Simulation summary

r²SCAN gives the (010) facet of monoclinic Th3La2O in #12 a surface energy of 1.01 J/m².

r²SCAN predicts that the (011) facet of orthorhombic TaCaO3 in #62 (remark: perhaps lowered by a distortion) has a surface energy of 1.10 J/m².

r²SCAN+rVV10 predicts that the (11-20) facet of rhombohedral ScRbTeSe in #160 has a surface energy of 0.52 J/m².

r²SCAN gives the (100) facet of monoclinic Ti3Zn2O8 in #14 a surface energy of 0.98 J/m².

r²SCAN predicts that the (001) surface of PrFeGe2 in P-1 has a surface energy of 1.11 J/m².

r²SCAN gives the (10-12) facet of hexagonal NiTbSiH2 in #194 (another cut, no spin) a surface energy of 1.51 J/m².

r²SCAN gives the (0001) surface of Ti6NbV7S26 in P-3 a surface energy of 0.24 J/m².

r²SCAN gives the (111) facet of monoclinic VAcO3 in #15 a surface energy of 1.35 J/m².